Computed values

Task: estimate the r2SCAN+rVV10 result for the band of the bend of OH bonded to Si (mixed with the Si-O stretch of OH bonded to Si; motion of the slab's own bonds; 4 modes per cell) at the reacting site after the step O-H* + SiMe3Cl → O-SiMe2Cl* + CH4 on SiO2(101) (α-cristobalite, 4.9 single silanols/nm²) (slab model with a cell area of 1.6 nm²) (remark: not checked against measurements; the product may have lower forms).
Answer: IR band intensity per simulation cell (electric field along the surface normal) 320 km/mol

Q: What does r2SCAN+rVV10 give for the band of the Si-N stretch of NH2 bonded to Si (mixed with the motion of the slab's own bonds; 4 modes per cell) at the reacting site before the step Ru(chd)(CO)3 → Ru(chd)(CO)2* + CO (chd = 1,3-cyclohexadiene) on β-Si3N4(0001) with NH2 and NH coverages of 6.0 and 6.0 nm⁻² (slab model with a cell area of 1.5 nm²) (remark: not checked against measurements)?
A: The IR band intensity per simulation cell (electric field along the surface normal) is 89 km/mol.

Q: What does rev-vdW-DF2 give for the band of the antisymmetric C-H stretch of CH3 bonded to N (the highest in wavenumber of 3 such; 2 modes per cell) at the reacting site after the step Ta(NMe2)5 → Ta(NMe2)4* + NMe2* on Ru(0001) with no preadsorbed species (slab model with a cell area of 1.0 nm²) (remark: not checked against measurements; the product may have lower forms)?
A: The IR band intensity per simulation cell (electric field along the surface normal) is 1.5 km/mol.

Q: What does DFT-PBEsol give for the band of the O-H stretch of weakly hydrogen-bonded OH bonded to two Zn (one mode per cell) at the reacting site before the step O-H* + O-SiH3* → (O)2SiH2* + H2 (earlier: SiH3(NiPr2) binds at O-H and loses NiPr2 as HNiPr2) on amorphous InGaZnO4 with 6.9 OH per nm² (1.2 nm² cell) (remark: not checked against measurements; one small patch, and a learned potential made the glass)?
A: The IR band intensity per simulation cell (electric field along the surface normal) is 17 km/mol.